Q: What does HSE06 give for an interstitial O atom close to the interface between Al₂O₃ and 4H-SiC(0001) (0.4 Å into the amorphous Al2O3 from interface 2, the C face, (000-1), of 4H-SiC against Al2O3, bonded to 1 C + 2 Si at charge +2, bonded to 1 Al + 1 C at charge -2) (remark: one site in one model; a metastable level; its depth differs with its charge; this method missed its lab check; includes rebonding)?
A: The optical transition level for charge +2 → +1 above E_V of 4H-SiC is 2.40 eV, the energy gained by relaxing the defect in charge state +1 from the geometry of charge state +2 is 1.55 eV and the mass-weighted distortion ΔQ (+2/+1) is 7.1 amu^½ Å.

Task: estimate the optB88-vdW//rev-vdW-DF2 result for MoF₆* + SiCl₃* → MoF₅* + SiCl₃F* on Si-terminated h-MoSi₂(101̄1) (remark: the same calculation in rev-vdW-DF2 missed its lab check; the surface itself rearranges; only an estimate, as no saddle converged; further bonds break past the saddle).
Answer: E_act vs. separately adsorbed reactants 1.05 eV

Task: estimate the LAK on r²SCAN geometries result for an O atom (bonded to 4 Ga; 2.86 Å from the defect) at an O vacancy holding one H (charge -1; as H on metal; the missing O was bonded to 2 Ga and 1 Zn; nearest metals Ga at 1.8 Å, Ga at 1.9 Å, Ga at 3.1 Å, Ga at 3.1 Å and Zn at 3.3 Å) in amorphous gallium zinc oxide with an atomic Ga:Zn ratio of 2:1 (remark: such values missed their lab check; a learned potential made the glass; metals trap two of the electrons).
Answer: oxygen-17 quadrupolar coupling C_Q -1.86 MHz

Task: estimate the rev-vdW-DF2 on r²SCAN+rVV10 geometries result for the reaction Zr-O + NH3 → Zr-NH2 + H-O of one molecule with one Zr-O bond in vitreous ZrSiO₄ (average of 3 typical bonds) (remark: the same calculation in r2SCAN+rVV10 missed its lab check on reaction energies; a learned potential made the glass; the search is unsure in glasses with a metal; at some sites the attacked bond doesn't fully break; at some sites it includes a lasting rearrangement of the glass).
Answer: energy of reaction from the separated gas molecule and glass, negative when energetically favored 1.03 eV

Task: estimate the r²SCAN with HSE06 band edges result for Cr_In in ordered In₀.₂₅Al₀.₇₅P (space group P4̄3m, no. 215) (alloy with an ordered atomic arrangement) (remark: a charge may not be stable; this method missed its lab check).
Answer: minimum stable charge q_min -2 e

Q: What does binary-encounter-Bethe (BEB) theory on G0W0 levels//ωB97X-D3(BJ) give for gaseous AuF (name: gold monofluoride) (remark: not checked against measurements)?
A: The total electron-impact ionization cross section at 100 eV is 7.89 Å², the total electron-impact ionization cross section at 200 eV is 6.75 Å², the total electron-impact ionization cross section at 500 eV is 4.24 Å² and the total electron-impact ionization cross section at 1000 eV is 2.65 Å².

Q: What does ωB97X-D3(BJ) give for an intermediate formed when GaH(CH₃)₂ undergoes gas-phase ligand exchange with BH₃ to yield GaH₂(CH₃) and BH₂CH₃ (spin singlet, original and newly formed bonds coexisting)?
A: The r(B–C) for the bond made in the reaction is 1.69 Å and the boron-carbon bond order from Mayer analysis for the bond that the reaction forms is 0.86.

Q: What does rev-vdW-DF2 give for the reaction Rh(C2H4)2(Cp)* + O* → Rh(cyclo[CCHCHCHCH])(C2H4)2* + OH* on Rh(100) (remark: this method missed its lab check; an adsorbate's ring lies on the surface, and has nearly left its metal)?
A: The E_act vs. separately adsorbed reactants is 1.07 eV.

Task: estimate the rev-vdW-DF2 result for the surface reaction CH₃CHCH_ads → CH₃CCH_ads + H_ads on single-crystal Ir(100) (remark: not checked against measurements).
Answer: reaction energy at infinite separation of the adsorbed species -1.00 eV

Task: estimate the LC-ωPBE-D3(BJ)/SMD//B3LYP-D4 result for the splitting of the silicon–oxygen bond in Si(OH)₃-OH by an F⁻ ion in water (extra explicit waters: 2, etchant: 1 M, mechanism: associative) (remark: this method missed its lab check; the change with temperature is unreliable).
Answer: log10 of the Eyring rate constant per bond (s⁻¹) at 80 °C and 1 M etchant 0.7

Task: estimate the PBE0-D3(BJ) on r²SCAN+rVV10 geometries result for the reaction Zn-O + H2S → Zn-SH + H-O of one molecule with one Zn-O bond in vitreous InGaZnO₄ (at one 2.06 Å bond picked as typical, with the attacked Zn bonded to 5 O, and the leaving O to 1 Ga, 1 Zn and 2 In at angles of 95°, 104° and 125° to the bond) (remark: the same calculation in r2SCAN+rVV10 missed its lab check on reaction energies; a learned potential made the glass; other bonds change too; the search is unsure in glasses with a metal; the molecule falls apart with no barrier; includes a lasting rearrangement of the glass).
Answer: energy of reaction from the separated gas molecule and glass, negative when energetically favored 1.66 eV

Task: estimate the RPBE//r²SCAN+rVV10 result for the ligand transfer F* + HCOOH → HCOO* + HF, which hands HCOO to a top Al atom (originally bonded to 2 O and 2 F) on amorphous-phase Al₂O₃, θ(F) = 7.2 nm⁻² (in-plane supercell area: 1.11 nm2) (remark: not checked against measurements; one patch of a glass that a learned potential made; the ligand ends on another atom; the surface is metastable, as it has a lower form).
Answer: energy of the separated products relative to the most strongly bound state found 1.15 eV